DFT results

ωB97X-D3(BJ) gives gaseous SeH(NHMe)⁻ (doublet, in loosely held pieces, anion of: hydrido(methylamido)selenium) a d_min(Se–H) of 1.470 angstrom and a r(Se-N) of 3.602 angstrom.